Calculated properties

We ran RPBE-D3//r2SCAN+rVV10 on Hf(NEtMe)4 adsorbed on α-cristobalite SiO2(101) with 4.9 single silanols per nm² (molecularly adsorbed at 0.61 per nm²) (remark: the same calculation in r2SCAN+rVV10 missed its lab check; at best metastable, as a reacted form is lower in r2SCAN+rVV10) and found that its adsorption energy (negative if bound) is -1.01 eV.